{"compound": "AlN (aluminum nitride)", "system": "Si_Al–v_N, charge +1, spin 1/2, about Cs symmetry, nucleus: N with 1 Si at 1.80 Å and 3 Al at 1.91 to 1.94 Å, 1.8 Å from the atom with the most spin", "method": "DFT-HSE06", "integrated p spin density inside the atomic PAW sphere [electrons]": 0.029}
{"compound": "theta-alumina", "space_group": "C2/m", "system": "Ga_Al–Mg_Al, charge 0, spin 1/2, on the Al site with 4 O at a mean 1.77 Å and the Al site with 6 O at a mean 1.93 Å, about C1 symmetry, nucleus: O with 2 Al at 1.82 to 1.97 Å and 1 Mg at 2.13 Å, with the most spin", "method": "DFT-HSE06", "remark": "HSE06, which gave the structure, may spread the hole too far", "integrated p spin density inside the atomic PAW sphere [electrons]": 0.642}
{"compound": "baddeleyite-type hafnium oxide", "system": "Sc_Hf–Zr_Hf, charge +1, spin 1, about C1 symmetry, nucleus: O with 3 Hf at 2.04 to 2.21 Å, 2.63 Å from the atom with the most spin", "method": "DFT-HSE06", "integrated p spin density inside the atomic PAW sphere [electrons]": 0.073}